- rock-salt MgO(100)/hexagonal InN(11-20) interface: HSE06 hybrid DFT (remark: this method missed its lab check) valence band step from InN to MgO -0.72 eV, conduction band step from InN to MgO 5.29 eV [experiment: the interface of MgO with InN: valence band offset = 1.59 eV (in size, MgO(111) on InN, photoemission), conduction band offset = 5.54 eV (in size, MgO(111) on InN, photoemission)]